HISS predicts that a normal near-interfacial Ge-Ge bond in a nitrided-GeO2-on-Ge structure ((001) orientation) (1.1 Å into the Ge from interface 2) (remark: one site in one model; shallow levels aren't counted) has a Fermi-level-independent charge state within the band gap of Ge of 0.00 e.
HSE06 gives interstitial H near the interface of HfO2 on Ge(001) (0.1 Å into the Ge from interface 2, the lower (001) face of Ge against HfO2, bonded to 1 O at charge +1, bonded to 1 O at charge -1) (remark: one site in one model; shallow levels aren't counted; includes a wider rearrangement of the stack; its depth differs with its charge) a Fermi-level-independent charge state within the band gap of Ge of 1 e.